Calculated properties

## Ba₂YPaO₆ [#225]
r2SCAN results
net magnetic moment μ: 0.00 μB per atom

## LuHfTaO6 [Cm]
r2SCANh results
net magnetic moment μ: 0.00 μB per atom

## La₂CuNiO₅ [#12]
r2SCAN results
net magnetic moment μ: 0.00 μB per atom

## Na₂AgCl₃ [#139]
r2SCAN results
net magnetic moment μ: 0.00 μB per atom